Simulation summary

Ti3SSe3Te2 (P3m1) by BEEF-vdW => density of states within about 0.2 eV of the Fermi level 0.422 states/eV per atom
Au2Ge2BiSb (Pm), +1% uniaxial strain along [001] by r²SCAN => density of states within about 0.2 eV of the Fermi level 0.436 states/eV per atom
RuMo2 (P-3m1) by HSE12 => density of states within about 0.2 eV of the Fermi level 0.717 states/eV per atom
Ti2CuC (P63/mmc) by HSE06 => density of states within about 0.2 eV of the Fermi level 0.708 states/eV per atom
Sn2Ni3Ag2 (R-3m) by r²SCAN => density of states within about 0.2 eV of the Fermi level 0.438 states/eV per atom
Ti3NbIn2 (P4/mmm), at 10 GPa by HISS+SOC => density of states within about 0.2 eV of the Fermi level 0.347 states/eV per atom
TiHf4Sc (Amm2), -1.2% biaxial strain in the (100) plane by HSE06 => density of states within about 0.2 eV of the Fermi level 0.491 states/eV per atom, energy relative to the unstrained cell 3.996 meV/atom, mean in-plane stress, positive in tension -2.573 GPa
SnTi3 (Pm-3n) by LDA => density of states within about 0.2 eV of the Fermi level 1.607 states/eV per atom